Calculated properties

NbV$_{3}$Te$_{8}$ (space group R-3m); BEEF-vdW (remark: doubtful: it includes the strain energy of another functional's geometry); formation energy -0.30 eV/atom
TaWMoSe$_{6}$ (space group Cm); PET-MAD-S 1.6 (machine-learned potential) (remark: doubtful: it includes the strain energy of another functional's geometry); formation energy -0.77 eV/atom